H$_{2}$O* → OH* + H* on Mo(110) already carrying 10.7 × 10¹⁴ O adatoms/cm², surface cell area 1.12 nm²; harmonic transition-state theory on rev-vdW-DF2 (remark: this method missed its lab check on clean surfaces' barriers; the layer has a lower arrangement that the search missed; counts from the reactant's rearranged layer; any barrier to entering the layer is left out); log10 γ (reaction probability per gas-phase collision with the surface, no blocking by the layer, 300 °C): -2.4
reaction AlH3(N(CH3)3)* → AlH3* + N(CH3)3* on Al-terminated θ-CuAl2(001) precovered with 2.2 acac per nm², 1.83 nm² cell, acac: acetylacetonate; harmonic transition-state theory on optB88-vdW//rev-vdW-DF2 (remark: the same calculation in rev-vdW-DF2 missed its lab check on clean surfaces' barriers; the layer has a lower arrangement that the search missed; the surface itself rearranges; the layer rearranges into a higher form than its reference, and a lower one may exist; only an estimate, as no saddle converged; may be too fast, as any rise to the separated fragments isn't counted); log10 γ (reaction probability per gas-phase collision with the surface, no blocking by the layer, 300 °C): -0.3
decomposition of surface-bound RuO$_{3}$ to surface-bound RuO$_{2}$ and O on Ru(0001) with 7.9 coadsorbed CO per nm², surface cell area 1.02 nm²; harmonic transition-state theory on r²SCAN+rVV10//rev-vdW-DF2 (remark: the same calculation in rev-vdW-DF2 missed its lab check on clean surfaces' barriers; any barrier to entering the layer is left out); log10 γ (reaction probability per gas-phase collision with the surface, no blocking by the layer, 300 °C): 0.0
the reaction SiCl3I* → SiCl3* + I* on Si-terminated TaSi2(10-12); harmonic transition-state theory on RPBE//rev-vdW-DF2; log10 of the probability of reaction per surface impingement from the gas at 300 °C: -10.5
RhCl(CO)$_{2}$* → Rh(CO)$_{2}$* + Cl* on Rh(111) already carrying 23.8 × 10¹⁴ B adatoms/cm², surface cell area 1.01 nm²; harmonic transition-state theory on rev-vdW-DF2 (remark: this method missed its lab check on clean surfaces' barriers; the layer has a lower arrangement that the search missed; the barrier may be too high, as the path starts above the reactants' lowest state; the saddle has no imaginary mode on a rigid slab; the surface itself rearranges; the layer rearranges into a lower form than its reference; may be too fast, as any rise to the separated fragments isn't counted); log10 of the probability of reaction per surface impingement from the gas at 300 °C: 0.0
the reaction HCHO* → CH2* + O* on Ir(111) precovered with 13.6 F per nm², 1.03 nm² cell; harmonic transition-state theory on RPBE//rev-vdW-DF2 (remark: the barrier may be too high, as the path starts above the reactants' lowest state; any barrier to entering the layer is left out); log10 γ (reaction probability per gas-phase collision with the surface, no blocking by the layer, 300 °C): -13.3
the reaction HCl* → Cl* + H* on Si-terminated CoSi2(111) precovered with 2.0 Co(Cp) per nm², 1.49 nm² cell; harmonic transition-state theory on rev-vdW-DF2 (remark: this method missed its lab check on clean surfaces' barriers; the barrier may be too low, as DFT didn't follow the whole path; any barrier to entering the layer is left out); log10 γ (reaction probability per gas-phase collision with the surface, no blocking by the layer, 300 °C): 0.0
reaction HCl* → Cl* + H* on Si-terminated C54-TiSi2(111) precovered with 10.3 Cl per nm², surface cell area 1.36 nm²; harmonic transition-state theory on r²SCAN+rVV10//rev-vdW-DF2 (remark: the same calculation in rev-vdW-DF2 missed its lab check on clean surfaces' barriers; the layer has a lower arrangement that the search missed; the surface itself rearranges; counts from the reactant's rearranged layer; may include a further rebuilding of the surface; the saddle is mainly another motion than the bond's breaking); log10 γ (reaction probability per gas-phase collision with the surface, no blocking by the layer, 300 °C): -6.5
bond-breaking step that turns adsorbed AlH$_{2}$(CH$_{3}$) into adsorbed AlH(CH$_{3}$) plus hydrogen adatom on Al/Ir-terminated IrAl(110); harmonic transition-state theory on r²SCAN+rVV10//rev-vdW-DF2 (remark: the same calculation in rev-vdW-DF2 missed its lab check on barriers); log10 of the probability of reaction per surface impingement from the gas at 300 °C: 0.0
dissociation of adsorbed HCl into adsorbed Cl and H on the Si-terminated (112) surface of tetragonal MoSi$_{2}$ at an initial nitrogen coverage of 9.7 atoms/nm², surface cell area 1.24 nm²; harmonic transition-state theory on RPBE//rev-vdW-DF2 (remark: the layer has a lower arrangement that the search missed; the barrier may be too high, as the path starts above the reactants' lowest state; the surface itself rearranges; may include a further rebuilding of the surface); log10 γ (reaction probability per gas-phase collision with the surface, no blocking by the layer, 300 °C): -7.9
the reaction N2H4* → NH2NH* + H* on Hf/N-terminated HfN(100); harmonic transition-state theory on RPBE//rev-vdW-DF2 (remark: the barrier may be too low, as DFT didn't follow the whole path); log10 of the probability of reaction per surface impingement from the gas at 300 °C: -4.7
reaction NiCp2* → Ni(cyclo[CCHCHCHCH])(Cp)* + H* on Ni/Si-terminated NiSi(111) precovered with 1.3 (Cp) per nm², surface cell area 1.54 nm²; harmonic transition-state theory on rev-vdW-DF2 (remark: this method missed its lab check on clean surfaces' barriers; any barrier to entering the layer is left out; may be too fast, as any rise to the separated fragments isn't counted); log10 γ (reaction probability per gas-phase collision with the surface, no blocking by the layer, 300 °C): 0.0